Simulation summary

AuNa₂ (I4/mcm, tetragonal), W_Na, 1 in 16 / DFT (PBE) (remark: doubtful: it includes the strain energy of another functional's geometry) / substitution energy: 4.40 eV
ordered In₀.₅Ga₀.₅AlO₃ (Cm, monoclinic), Cd_Al (6-fold site), 1 in 6 / PBE+U (remark: doubtful: a missing or small moment may come from starting with too little spin, or none) / net spin moment of the cell: 0.000 μB / largest spin moment on one atom: 0.000 μB
NiSi₂Zr(100) surface (Pmn2₁, orthorhombic), 7.7 Å film / DFT (PBE) (remark: doubtful: it includes the strain energy of another functional's geometry) / surface energy: 1.41 J/m²
NbSi₈Ti₃ (Cm, monoclinic), Hf_Ti (site 1 of 2), 1 in 6 / SevenNet-l3i5 (machine-learned potential) / substitution energy: 0.05 eV
MgCdI4 (C2/m), sheet, 2 layers / r2SCAN+D4 / theoretical band gap: 2.79 eV
hexagonal Gd2O3 (P-3m1), (0001) surface, 17.5 Å film / HSE06+D3(BJ) / ionization potential: 6.90 eV
Sb₂SnTe₄ (R3̄m, rhombohedral), 2D sheet, 2 layers / r2SCAN+rVV10 / electron affinity: 4.23 eV
Sn (Fm-3m), (110) surface, 5.1 Å film / DFT (r2SCAN) / work function: 4.31 eV [experiment: Sn (phase not stated): work function 4.4 eV (value at 0 K)]
rutile HfO₂(100) surface (P4₂/mnm, tetragonal), 4.9 Å film / DFT (PBE) / mean distance to the nearest neighbour: 1.979 Å / distance between the film's outermost nuclei: 4.342 Å / shortest distance between two atoms: 1.973 Å
CNb₂Sn MAX phase, neutral Cᵢ, 32-atom cell, from the pure elements / DFT (PBEsol) / formation energy: 3.02 eV
marcasite FeTe₂(010) surface, 15.4 Å film / DFT (PBE) (remark: doubtful) / work function: 4.58 eV
ordered Ta₀.₅Nb₀.₅As₀.₅P₀.₅(010) surface (Imm2, orthorhombic), 5.1 Å film / DFT (PBEsol) (remark: doubtful: it includes the strain energy of another functional's geometry) / surface energy: 2.81 J/m²
LiMgO₄V (Cmcm, orthorhombic), neutral Mg_V, 28-atom cell / PBEsol+U (remark: doubtful) / net spin moment of the cell: 3 μB
GeLi₂O₄Zn(010) surface (C2/m, monoclinic), 7.3 Å film / PBE+D3 / electron affinity: 3.41 eV
As₅GaIn₅Sb (P3m1, trigonal), neutral Va_In (site 1 of 5), 48-atom cell / WC (remark: doubtful: the moment doesn't fit the electron count, so bands are partly filled on this k-mesh) / net spin moment of the cell: 0.727 μB / largest spin moment on one atom: 0.088 μB
ScInSi2O7 (C2) / DFT (PBEsol) / lattice constant a: 6.567 Å / lattice constant b: 8.570 Å / lattice constant c: 4.711 Å